Computed values

monoclinic Ga6AlInSe4S4 (Cm) was studied in PBEsol+D3 (remark: doubtful: it includes the strain energy of another functional's geometry), where its excess enthalpy over a mechanical mixture of P3m1 Ga3AlSe2S2 and P3m1 Ga3InSe2S2 equals -5.338 meV per atom.